* La2AsTe (space group P4/mmm), (110) surface, 6.3 Å film: AM05 (remark: doubtful: it includes the strain energy of another functional's geometry) specific surface energy 0.52 J m⁻²
* PdBiAs (space group #198): DFT-r2SCAN average DOS within approximately ±0.4 eV of the Fermi level 0.386 states/eV per atom
* RbKPtTe2 (space group #44), Na_Rb defect, 1 out of 8: DFT-HSE06 substitution energy 0.46 eV
* IrGe4 (space group #68): DFT-PBEsol atomic volume 17.1 Å3/atom
* Au3Cu (space group I4/mmm), (100) surface, 4.0 Å film: EAM (force field) specific surface energy 1.20 J m⁻²
* Nb2NiS4 (space group #2): DFT-PBEsol average DOS within approximately ±0.4 eV of the Fermi level 0.654 states/eV per atom
* WMo2AlN4(11-20) (space group #156), 5.9 Å thick layer: DFT-PBEsol specific surface energy 1.54 J m⁻²
* ordered BaSn2.75Ge0.25 (space group #44): MACE-MPA-0 (machine-learned potential) bulk modulus 36 GPa
* BeCu2I4 (space group #121), I_i⁰ defect, supercell size: 35 atoms, reference: pure elements: DFT-r2SCAN ΔE_f 2.18 eV
* Cd4HgS4Te(100) (space group #44), 8.5 Å thick layer: r²SCAN+rVV10 (remark: doubtful: it includes the strain energy of another functional's geometry) specific surface energy 0.45 J m⁻²
* Ba2ZnO3 (space group #15), Pt_Zn defect, 1 out of 4: DFT-HSE06 cell length a 5.795 angstrom, cell parameter along the b axis 11.47 angstrom, c-axis lattice parameter 12.74 angstrom, average bond length at the dopant site (4 nearest neighbors) 2.076 angstrom, ΔV_atom/V_atom 0.807 %
* CoCl3 (space group P-31m), sheet, 2 layers: r²SCAN+rVV10 EA 5.42 eV
* In2GaAs3(100) (space group #36), 12.3 Å thick layer: DFT-HSE06 E_vac − E_VBM 5.32 eV
* Cu2SiS2Se (space group Imm2): PET-MAD-S 1.6 (machine-learned potential) (remark: without LO-TO splitting) maximum zone-center phonon frequency (no LO-TO splitting) 523 cm^-1
* hcp titanium(10-11), 6.6 Å thick layer: DFT-r2SCAN WF 3.87 eV; vs measured: Ti (P63/mmc): work function = 4.1 eV (polycrystal, preferred literature value)
* Sr2PtSn6 (space group #164): BEEF-vdW average DOS within approximately ±0.2 eV of the Fermi level 0.453 states/eV per atom
* Ti2In (space group #63): DFT-HSE06 average DOS within approximately ±0.2 eV of the Fermi level 0.518 states/eV per atom
* Pb4SnS3Se2(100) (space group #44), 8.4 Å thick layer: DFT-HSE06 specific surface energy 0.17 J m⁻²
* Hf5ZrFeAs2 (space group Amm2): DFT-PBEsol atomic volume 18.3 Å3/atom
* ordered PbS0.25Se0.75(010) (space group #12), 4.3 Å thick layer: DFT (LDA) E_vac − E_VBM 4.96 eV
* CdHg2SeO6(001) (space group #2), 13.9 Å thick layer: HSEsol E_vac − E_VBM 8.41 eV
* La2IrRhP2O2 (space group P-4m2), neutral O vacancy (site 2 of 2), 32-atom cell, from the pure elements: DFT-HSE06 (remark: doubtful: it includes the strain energy of another functional's geometry) ΔE_f 5.26 eV
* Ba3NF3 (space group #11): HISS calculated minimum direct band gap 2.974 eV
* Pd4Au5(100) (space group #139), 8.5 Å thick layer: HISS (remark: doubtful) WF 5.15 eV
* 2H-MoSSe (space group #186), sheet, 1L nanosheet: SCAN (remark: doubtful) E_vac − E_VBM 6.26 eV
* LiZrRhPb (space group #216), V_Pb⁰ defect, supercell size: 32 atoms, reference: pure elements: DFT-r2SCAN ΔE_f 4.17 eV
* CdCN2 (cadmium carbodiimide) (space group #122), (110) slab, 6.9 Å thick layer: DFT-HSE06 calculated VBM–CBM gap 3.82 eV
* SrMg2WN4 (space group #31), V_N⁰ defect (3-fold site), simulation box of 32 atoms: MS0 total magnetization of the cell 1 μB, maximum spin magnetic moment on a single atom 0.312 μB
* FeCo3Ni8(10-10) (space group #162), 11.0 Å thick layer: DFT-PBEsol WF 4.61 eV
* Mn3Ni(0001) (space group #194), 5.9 Å thick layer: DFT-PBEsol (remark: doubtful) calculated VBM–CBM gap 0.00 eV
* ordered In0.5Ga0.5Se (space group #156), V_Se⁰ defect (site 4 of 4), supercell size: 32 atoms, reference: pure elements: r²SCAN+rVV10 (remark: doubtful: it includes the strain energy of another functional's geometry) ΔE_f 3.29 eV
* Ca3CoRhO6 (space group R-3c): DFT-PBEsol (remark: doubtful: the run may have ended in a false, metastable or unconverged electronic or spin state) average DOS within approximately ±0.4 eV of the Fermi level 0.448 states/eV per atom, spin polarization around the Fermi energy -57.49 %